DFT results

| compound | system | theory | remark | binding energy (positive if bound) relative to interstitial H 5.8 Å into the amorphous HfO2 (Fermi level at the VBM of amorphous HfO2) [eV] | binding energy (positive if bound) relative to interstitial H 5.8 Å into the amorphous HfO2 (Fermi level at mid-gap of amorphous HfO2) [eV] |
|---|---|---|---|---|---|
| O-deficient site (V_O) with added H close to the a-HfO2/a-Al2O3 interface | a-HfO2 side of interface 1, d = 0.9 Å | hybrid DFT (HSE06) | one site in one model; the defect moves or rebonds away from this site; a lower structure may be missing; the passivant doesn't stay bonded at the defect; includes a wider rearrangement of the stack; not checked against measurements | -0.39 | -0.39 |